[RPBE//rev-vdW-DF2] cyclo[C(CH2CH3)(O)CHCCHCH]_ads → cyclo[C(CH2CH3)(O)CCCHCH]_ads + H_ads at the rhodium (211) surface (remark: not checked against measurements): ΔE_rxn (species adsorbed separately) = -0.19 eV
[r²SCAN+rVV10] non-crystalline Zr2Al2O7, reaction Al-O + HF → Al-F + H-O of one molecule with one Al-O bond, one representative site: d(Al–O) = 2 Å, attacked Al neighbors 6 O, leaving O neighbors 2 Al + 1 Zr, ∠Al–O–X = 98°, 126° from this bond (remark: this method missed its lab check on reaction energies; a learned potential made the glass; other bonds change too; the search is unsure in glasses with a metal; the molecule falls apart with no barrier): E(product) − E(empty glass) − E(free molecule) = -0.53 eV
[r²SCAN+rVV10] amorphous SiO2 with 4.1 OH per nm², carrying the product of O-H* + Mo(cht)(CO)3 → O-Mo(CO)3(cht·H)*, reaction Mo(CO)3(cht·H)* + H2 → MoH(CO)3(cht·H)* + H* (with that H on an atom that held the fragment), 1.45 nm² surface unit cell (remark: not checked against measurements; a product has no bond to the surface, and might desorb; one patch of a glass that a learned potential made; other bonds change too; the reference surface relaxed to a lower form; the slab has a lower form): energy of the adsorbed products relative to the separated reactants = 0.09 eV
[r²SCAN+rVV10//rev-vdW-DF2] TaI5(a) + H(a) → TaI4(a) + HI(a) on Al3Ta(110) (Al-terminated) (remark: this method puts whole depositions too far uphill): ΔE_rxn (species adsorbed separately) = 0.24 eV
[r²SCAN+rVV10//rev-vdW-DF2] reaction Ir(EtCp)(cod)* → Ir(EtCp)* + cod* on Al/Ir-terminated IrAl(110), cod: 1,5-cyclooctadiene (remark: this method puts whole depositions too far uphill): ΔE_rxn (species adsorbed separately) = -2.14 eV
[optB88-vdW//rev-vdW-DF2] CH3C(O)CC(CH)O* → CH2C(O)CC(CH)O* + H* on Mo(110) (remark: not checked against measurements): ΔE_rxn (species adsorbed separately) = 0.07 eV
[optB88-vdW//r²SCAN+rVV10] Ru(0001) (clean surface), reaction AlEt3 → AlEt2* + Et* (AlEt3 = triethylaluminium) at a full inhibitor layer of aniline (bound by aniline → C6H6N* + ½ H2; 1.9 per nm²), 1.57 nm² surface unit cell (remark: not checked against measurements): energy of the adsorbed products relative to the separated reactants = -2.07 eV
[rev-vdW-DF2] the reaction AlCl* → Al* + Cl* on Cu(111) (remark: this method puts whole depositions too far uphill): ΔE_rxn (species adsorbed separately) = 0.86 eV
[rev-vdW-DF2] elementary step SiCl3N(CH3)2* + * → N(CH3)2* + SiCl3* on Si-terminated CoSi2(111) (remark: not checked against measurements): ΔE_rxn (species adsorbed separately) = -0.81 eV
[optB88-vdW//rev-vdW-DF2] reaction Ta(N(CH3)2)(NH2)* + H* → Ta(NH2)* + HN(CH3)2* on N-terminated ε-TaN(10-11) (remark: this method puts whole depositions too far uphill): ΔE_rxn (species adsorbed separately) = 1.09 eV
[r²SCAN+rVV10] amorphous Al2O3 with 7.2 OH per nm², carrying the product of Mo(cht)(CO)3 → Mo(cht)(CO)2* + CO, reaction Mo(cht)(CO)2* + H2 → MoH(CO)2(cht·H)*, 1.11 nm² surface unit cell (remark: not checked against measurements; one patch of a glass that a learned potential made; the slab has a lower form): energy of the adsorbed products relative to the separated reactants = 0.62 eV
[rev-vdW-DF2] reaction Ti(N(CH3)2)* + H* → Ti* + HN(CH3)2* on Si-terminated C54-TiSi2(111) (remark: this method puts whole depositions too far uphill): ΔE_rxn (species adsorbed separately) = 0.68 eV
[optB88-vdW//rev-vdW-DF2] reaction Rh(acac)(CO)2* + H* → Rh(CO)2* + Hacac* on Si-terminated MnP-type RhSi(011) (axes b < a < c), Hacac: acetylacetone (enol), acac: acetylacetonate (remark: this method puts whole depositions too far uphill): ΔE_rxn (species adsorbed separately) = -0.39 eV
[RPBE//rev-vdW-DF2] dissociation of adsorbed SiI2CH2CHCH2 into adsorbed SiICH2CHCH2 and I on the Ni/Si-terminated NiSi(111) surface (remark: not checked against measurements; the surface itself rearranges): ΔE_rxn (species adsorbed separately) = -0.63 eV
[optB88-vdW//r²SCAN+rVV10] W(110) (clean surface), reaction Hf(NEtMe)4 → C12H31HfN4* + H* (by C-H scission; Hf(NEtMe)4 = tetrakis(ethylmethylamido)hafnium) at a full inhibitor layer of butanal (bound by butanal → C4H7O* + ½ H2; 4.0 per nm²), less one molecule per cell,, 1.48 nm² surface unit cell (remark: not checked against measurements; a product has no bond to the surface, and might desorb): energy of the adsorbed products relative to the separated reactants = -1.01 eV
[r²SCAN+rVV10//rev-vdW-DF2] cyclo[C(CH3)N(CH3)SiHN(CH3)]_ads → cyclo[C(CH3)N(CH3)SiN(CH3)]_ads + H_ads at the iridium (111) surface (remark: not checked against measurements): ΔE_rxn (species adsorbed separately) = 0.23 eV